DFT results

formula	theory	remark	result
the reaction Pt(MeCp)(CH3)3* → Pt(MeCp)(CH3)2* + CH3* on Si-terminated PtSi(011) (axes b < a < c)	r2SCAN+rVV10//rev-vdW-DF2	the same calculation in rev-vdW-DF2 missed its lab check	activation energy from the adsorbed reactant 0.65 eV; saddle-point energy with respect to the gaseous reactant -0.61 eV
gas-phase ion-pair formation e⁻ + ZnMe(NEt2) → Zn(NEt2)⁺ + CH3⁻ + e⁻	B2GP-PLYP-D3(BJ)//ωB97X-D3(BJ)	not checked against measurements	0 K thermochemical threshold energy 10.35 eV